First-principles data

compound  symmetry  case  theory  remark  result
tetragonal CaZn2AlSi  I-4m2  (100) surface, 6.0 Å thick film  GGA-PBEsol  -  N(E) within ~0.2 eV of EF 0.459 states/eV per atom
perovskite YTiO3  -  Pt-for-Ti substitution, substituted fraction x = 1/8  GGA-PBEsol  doubtful: the moment doesn't fit the electron count, so bands are partly filled on this k-mesh  N(E) within ~0.4 eV of EF 0.398 states/eV per atom; electron spin polarization in an energy window around EF 44.90 %; net spin magnetisation per cell 4.313 μ_B; maximum local spin moment 0.569 μ_B